{"compound": "CoZrSc3", "space_group": "#12", "method": "r2SCAN meta-GGA", "E_form [eV per atom]": -0.1}
{"compound": "Fe4YLa3O12", "space_group": "#6", "method": "r2SCAN+U", "C11 [GPa]": 305, "C12 [GPa]": 134, "C13 [GPa]": 131, "C22 [GPa]": 282, "C23 [GPa]": 123, "C33 [GPa]": 259}
{"compound": "PdBaO3", "space_group": "#12", "method": "r2SCAN meta-GGA", "hole eff. mass (8° from c) [m_0]": 1.9, "m* of holes at 8° from the normal to (100) [m_0]": 4.1, "m_h* along b [m_0]": 7.4}
{"compound": "Zn4Cu2Sr9O14", "space_group": "#12", "method": "r2SCAN+SOC", "VB spin splitting [meV]": 0.00, "spin-splitting parameter α of the valence band [eV Å]": 0.00, "spin-orbit-induced spin splitting in the conduction band [meV]": 0.00, "conduction-band spin-splitting coefficient α [eV Å]": 0.00}